Calculated properties

According to HSE06 on r2SCAN geometries, an O atom (bonded to 1 In and 2 Ga; 3.47 Å from the defect) at an O vacancy (charge +2; the missing O was bonded to 2 In and 1 Zn; nearest metals Zn at 2.0 Å, In at 2.3 Å, In at 2.6 Å, Ga at 3.2 Å and Zn at 3.3 Å) in non-crystalline In–Ga–Zn oxide with [In]:[Ga]:[Zn] = 3:1:2 (remark: such values missed their lab check; a learned potential made the glass) has a quadrupole coupling C_Q of ¹⁷O of 6.39 MHz. At the LAK on r2SCAN geometries level, an O atom (bonded to 1 In and 2 Ga; 2.58 Å from the defect) at an O vacancy holding one H (charge +1; as H on metal; the missing O was bonded to 2 In and 1 Ga; nearest metals Ga at 1.9 Å, In at 2.0 Å, In at 2.4 Å, Ga at 3.3 Å and Zn at 3.4 Å) in amorphous InGaZnO4 (cooled at 3 K/ps) (remark: such values missed their lab check; a learned potential made the glass) shows a quadrupole coupling C_Q of ¹⁷O of 4.96 MHz.